{"formula": "α-Al2O3", "sg": "R-3c", "case": "La on Al's site next to Zr on Al's site, charge +2, spin 1/2, about C1 symmetry, nucleus: Al with 6 O at 1.77 to 2.24 Å, 2.24 Å from the atom with the most spin", "xc": "r2SCAN on HSE06 geometries", "remark": "the isotropic part lacks core polarization", "isotropic component of the aluminum-27 hyperfine interaction [MHz]": -15.3, "²⁷Al anisotropic hyperfine constant b (A∥ = a + 2b) [MHz]": 0.35}
{"formula": "wurtzite AlN", "sg": "P63mc", "case": "Sb on N's site, charge -1, spin 1/2, about Cs symmetry, nucleus: Al with 4 N at 1.90 to 1.94 Å, 3.24 Å from the atom with the most spin", "xc": "DD-PBE0 on HSE06 geometries", "remark": "the isotropic part lacks core polarization", "isotropic component of the aluminum-27 hyperfine interaction [MHz]": 40.4, "²⁷Al anisotropic hyperfine constant b (A∥ = a + 2b) [MHz]": 1.15}